CdHg3S4 in Pm-3m by HSE06 (remark: doubtful: it includes the strain energy of another functional's geometry) → alloy formation enthalpy from the Fm-3m parent compounds CdS and HgS 2.135 meV atom⁻¹